Calculated properties

compound, space group, system, method, result, observed
LiMgPt6, "P4/mmm, #123", -, PET-OMAD-S (machine-learned potential), wavenumber of the lowest-lying optical phonon at the Brillouin zone centre (negative if imaginary) 79.75 1/cm, -
O3W, "Pm-3m, #221", "ε_[001] = +2%, uniaxial", PBE, wavenumber of the lowest-lying optical phonon at the Brillouin zone centre (negative if imaginary) -390.9 1/cm, -
O8Ti3Zr, "P2, #3", external pressure of 5 GPa, GFN1-xTB (tight binding), wavenumber of the lowest-lying optical phonon at the Brillouin zone centre (negative if imaginary) 122.9 1/cm, -
wurtzite HgS, -, -, revPBE+D3, wavenumber of the lowest-lying optical phonon at the Brillouin zone centre (negative if imaginary) 14.93 1/cm, -
SSeZr, -, 2D sheet, PW91, wavenumber of the lowest-lying optical phonon at the Brillouin zone centre (negative if imaginary) 104.0 1/cm, -
AsGaInSb, "P3m1, #156", sheared by +1.5% between the [0001] and [1-100] axes, LDA, wavenumber of the lowest-lying optical phonon at the Brillouin zone centre (negative if imaginary) 38.90 1/cm, -
ScTaCl8, P2, -, PBE+D3(BJ), wavenumber of the lowest-lying optical phonon at the Brillouin zone centre (negative if imaginary) 42.50 1/cm; average high-frequency dielectric constant 3.527, -
tetragonal perovskite BaO3Ti, -, "ε_[001] = +2.4%, uniaxial", PBE, wavenumber of the lowest-lying optical phonon at the Brillouin zone centre (negative if imaginary) -85.23 1/cm, -
CuAu-ordered GaInSb2, -, -, LDA, wavenumber of the lowest-lying optical phonon at the Brillouin zone centre (negative if imaginary) 41.31 1/cm, -
LiNb2O6Rb, "R32, #155", -, SevenNet-0 (machine-learned potential), wavenumber of the lowest-lying optical phonon at the Brillouin zone centre (negative if imaginary) -233.6 1/cm, -
anti-CdCl2-type Cs2O, -, under biaxial strain of +1.2% in the (0001) plane, r2SCAN+D3(BJ), wavenumber of the lowest-lying optical phonon at the Brillouin zone centre (negative if imaginary) 53.56 1/cm; average high-frequency dielectric constant 4.028; directionally averaged long-wavelength refractive index 2.007, -
GaN2Y, "P-4m2, #115", -, LDA, wavenumber of the lowest-lying optical phonon at the Brillouin zone centre (negative if imaginary) 160.8 1/cm, -
rutile GeO2, P42/mnm, "+2.4% biaxial strain in the (001) plane, other dimensions held", r²SCAN, wavenumber of the lowest-lying optical phonon at the Brillouin zone centre (negative if imaginary) 181.5 1/cm, -
CdS2Zn, "R3m, #160", -, Stillinger-Weber (force field), wavenumber of the lowest-lying optical phonon at the Brillouin zone centre (negative if imaginary) 98.44 1/cm, -
MgN2Sn, "R3m, #160", "ε_[0001] = +3%, uniaxial", SevenNet-0+D3(BJ) (machine-learned potential), wavenumber of the lowest-lying optical phonon at the Brillouin zone centre (negative if imaginary) 127.8 1/cm, -
kyawthuite (BiO4Sb), -, "(001) in-plane biaxial strain of +2%, no out-of-plane cell relaxation", PBEsol, wavenumber of the lowest-lying optical phonon at the Brillouin zone centre (negative if imaginary) 46.22 1/cm; average high-frequency dielectric constant 5.617; directionally averaged long-wavelength refractive index 2.370, -
AlHf2LiO6, "Pmm2, #25", -, MACE-MPA-0 (machine-learned potential), wavenumber of the lowest-lying optical phonon at the Brillouin zone centre (negative if imaginary) -261.3 1/cm, -
BePbS2, "R-3m, #166", -, PBEsol, wavenumber of the lowest-lying optical phonon at the Brillouin zone centre (negative if imaginary) -87.60 1/cm, -
Ge2PbTa, "P-4m2, #115", -, PET-OMAD-S (machine-learned potential), wavenumber of the lowest-lying optical phonon at the Brillouin zone centre (negative if imaginary) 14.16 1/cm, -
Mg4SeTe3, "P3m1, #156", "(0001) in-plane biaxial strain of +1.5%, no out-of-plane cell relaxation", PBE, wavenumber of the lowest-lying optical phonon at the Brillouin zone centre (negative if imaginary) 32.87 1/cm; average high-frequency dielectric constant 5.354, -
CGa2S, "P3m1, #156", under biaxial strain of +3% in the (0001) plane, PBE, wavenumber of the lowest-lying optical phonon at the Brillouin zone centre (negative if imaginary) 98.97 1/cm, -
Ga3N4Sb, "Cm, #8", -, PBEsol, wavenumber of the lowest-lying optical phonon at the Brillouin zone centre (negative if imaginary) 76.69 1/cm, -
B2CoFe3, "Fmm2, #42", -, PET-OMat-S (machine-learned potential), wavenumber of the lowest-lying optical phonon at the Brillouin zone centre (negative if imaginary) 136.1 1/cm, -
In2GaAl3P6, P3m1, -, PET-OMat-S (machine-learned potential), wavenumber of the lowest-lying optical phonon at the Brillouin zone centre (negative if imaginary) 39.76 1/cm, -
wurtzite CSi, -, under biaxial strain of +0.75% in the (0001) plane, CHGNet 0.3.0 (machine-learned potential), wavenumber of the lowest-lying optical phonon at the Brillouin zone centre (negative if imaginary) 152.4 1/cm, -
MgZnO2, Pmn21, -2.4% uniaxial strain along [001], PET-MAD-S 1.6 (machine-learned potential), wavenumber of the lowest-lying optical phonon at the Brillouin zone centre (negative if imaginary) 76.84 1/cm, -
Sr2CP2Cl2, C2/m, -, PBE, wavenumber of the lowest-lying optical phonon at the Brillouin zone centre (negative if imaginary) 47.18 1/cm; average high-frequency dielectric constant 4.657; directionally averaged long-wavelength refractive index 2.158, -
2H-YCuO2, P63/mmc, -, r²SCAN, wavenumber of the lowest-lying optical phonon at the Brillouin zone centre (negative if imaginary) 39.55 1/cm; average high-frequency dielectric constant 4.636; directionally averaged long-wavelength refractive index 2.153; linear birefringence (e-ray index minus o-ray index) -0.155, -
TiO2, P42/nmc, -, PBE, wavenumber of the lowest-lying optical phonon at the Brillouin zone centre (negative if imaginary) -53.64 1/cm, -
wurtzite BP, -, external pressure of 2.5 GPa, PBEsol, wavenumber of the lowest-lying optical phonon at the Brillouin zone centre (negative if imaginary) 208.6 1/cm; average high-frequency dielectric constant 9.258, "BP (zinc-blende, F-43m) at ambient pressure: electronic permittivity 8.2"
C2CuNi7, "P4/mmm, #123", -, PET-OMat-S (machine-learned potential), wavenumber of the lowest-lying optical phonon at the Brillouin zone centre (negative if imaginary) 43.84 1/cm, -
Bi2S3, "R-3m, #166", -, PBE+D3(BJ), wavenumber of the lowest-lying optical phonon at the Brillouin zone centre (negative if imaginary) 44.07 1/cm, -